* anatase TiO2 (space group I41/amd): PET-OMat-S+D3(BJ) (machine-learned potential) energy relative to the P42/nmc structure -99.04 meV/atom
* hafnium sulfide HfS₂ (space group Fm-3m): PET-OMat-S (machine-learned potential) energy relative to the P42/nmc structure 83.85 meV/atom